Task: estimate the LDA result for Ti4Nb2CN (P-3m1).
Answer: energy of formation -0.78 eV/atom

Task: estimate the PET-OMat-S (machine-learned potential) result for ordered TaNbMo0.5W0.5N3 (P-6).
Answer: energy of formation -0.80 eV/atom